Computed values

Task: estimate the r²SCAN+rVV10//rev-vdW-DF2 result for adsorbed PF3 on Ru(0001) with preadsorbed I at 2.5 atoms/nm² (in-plane cell area 1.59 nm²) (remark: the same calculation in rev-vdW-DF2 missed its lab check on clean surfaces; the layer rearranges into a lower form than its reference; the search may have missed a lower arrangement of the layer; the clean surface's cell may differ in width).
Answer: change in adsorption energy from the clean surface (positive if weaker) -0.06 eV

Q: What does CCSD(T)//ωB97X-D3(BJ) give for the gas-phase dissociative ionization e⁻ + SiCl3(NHMe) → SiCl3⁺ + NHMe + 2 e⁻ (remark: not checked against measurements)?
A: The thermochemical threshold energy at 0 K is 12.33 eV.

Task: estimate the B2GP-PLYP-D3(BJ)//ωB97X-D3(BJ) result for the gas-phase dissociative electron attachment e⁻ + WF5(OtBu) → WF5⁻ + OtBu (remark: not checked against measurements).
Answer: thermochemical threshold energy at 0 K 2.09 eV

Q: What does r2SCAN meta-GGA give for an H on metal at an O vacancy holding two H (charge 0) in amorphous InGaZnO4 of low density (4.75 g/cm³) (remark: such values missed their lab check, which had only other elements; a learned potential made the glass)?
A: The size of the quadrupole coupling C_Q of ²H (mean over 16 sites) is 0.062 MHz, the size of the quadrupole coupling C_Q of ²H (lowest of 16 sites) is 0.030 MHz, the size of the quadrupole coupling C_Q of ²H (highest of 16 sites) is 0.095 MHz, the scatter (1σ) of the size of the quadrupole coupling C_Q of ²H (over 16 sites) is 0.019 MHz, the size of the quadrupole coupling C_Q of ²H (mean over the 3 sites where it's bonded to 1 Ga and 1 Zn) is 0.076 MHz and the size of the quadrupole coupling C_Q of ²H (mean over the 3 sites where it's bonded to 1 In and 1 Zn) is 0.055 MHz.

Task: estimate the DFT-LDA result for wurtzite AlN with Sr on 25% of the cation sites and Hf on 25% of the cation sites (stress-free, one quasi-random Al24Sr12Hf12N48 cell, single domain) (remark: the same calculation in r2SCAN+rVV10 missed its lab check).
Answer: piezoelectric constant d33 30.3 pm/V, piezoelectric constant d31 -11.5 pm/V, piezoelectric constant d15 -5.7 pm/V and piezoelectric constant d33,f of a clamped film (along c) 12.82 pm/V

Q: What does LAK + Boltzmann transport with a constant relaxation time give for ScNiGe (Pnma) (r2SCAN structure, axes b < a < c) (remark: the same calculation in r2SCAN missed its lab check on Hall coefficients for a constant mean free path; so anisotropic that a polycrystal's value can lie far from the mean)?
A: The ordinary weak-field Hall coefficient at 295 K (negative if electron-like) (field along a) is 6.09 ×10⁻¹⁰ m³/C, the ordinary weak-field Hall coefficient at 295 K (negative if electron-like) (field along b) is 1.48 ×10⁻¹⁰ m³/C, the ordinary weak-field Hall coefficient at 295 K (negative if electron-like) (field along c) is 2.04 ×10⁻¹⁰ m³/C and the ordinary weak-field Hall coefficient at 295 K (negative if electron-like) (averaged over directions) is 3.20 ×10⁻¹⁰ m³/C.

Q: What does DFT (PBEsol) give for m-HfO2 (space group P21/c) with substitutional Sc at 3.12% of cation sites and F at 1.56% of anion sites (zero stress, one Hf31ScO63F special quasirandom structure (SQS))?
A: The mean static permittivity (at fixed strain) is 18.0, the lowest principal static permittivity (at fixed strain) is 14.9, the middle principal static permittivity (at fixed strain) is 18.7 and the highest principal static permittivity (at fixed strain) is 20.5.

Task: estimate the a collision-limit estimate on PBE0-D3(BJ) with Lindemann falloff result for the gas-phase reaction Al(CH3CH2CH2CH2)(CH3)2 → Al(CH3)2 + CH3CH2CH2CH2 (remark: not checked against measurements).
Answer: log10 of an upper bound on the rate constant in s⁻¹ (300 °C, in 100 Pa of N2) -8.5

Q: What does r²SCAN+rVV10 give for polar orthorhombic (Pca21) ZrO2 with Al on 3.12% of the cation sites and F on 1.56% of the anion sites (stress-free, one quasi-random Zr31AlO63F cell, uniform polarization reversal with oxygen crossing the cation planes, through Pbcm) (remark: not checked against measurements)?
A: The switching barrier is 124.8 meV per formula unit, the energy of the reversed state relative to the start, with the dopants left in place is 0.1 meV per formula unit and the spontaneous polarization (half the charge switched along c) is 68.9 μC/cm².

Q: What does r²SCAN on r²SCAN+rVV10 geometries give for an N atom (bonded to 3 C) of gaseous N,N-dimethylpropylamine (NMe2Pr) (single molecule in vacuum)?
A: The Bader charge of N (ground state) is -1.12 e and the Bader charge of N (with the core hole, counting its charge) is -1.13 e.

Task: estimate the r2SCAN meta-GGA result for interstitial C at the coincidence interface of B20 CoSi(001) with bcc Ta(110) (most stable site, one solute atom per 1.15 nm², matched at 6:15 surface cells, rotated by 1°, Ta strained by 2.7% and -3.2%) (remark: an idealized interface, with no sites tried inside the Ta; the host has moments that may be an artifact; the interface was relaxed in a higher electronic state).
Answer: shortest C-Co distance from the solute 2.04 Å, shortest C-Ta distance from the solute 2.06 Å, Bader charge of the C solute -1.83 e and Voronoi volume of the C solute 9.9 Å³

Task: estimate the HSE06-D3(BJ)//r²SCAN+rVV10 result for the reaction OH* + aniline → NHPh* + H2O (surface group's replacement) on hydroxylated bixbyite In2O3(111) with 3.4 bridging OH/nm² (A = 1.78 nm² per surface cell) (remark: not checked against measurements; a higher saddle may lie on the way; the product isn't quite the equation's).
Answer: activation barrier (from the adsorbed state) 0.79 eV, transition-state energy (relative to the separated reactants) -0.99 eV, reverse barrier (from the adsorbed products) 0.04 eV and overall barrier (largest rise from any state to a later one, desorption included) 1.93 eV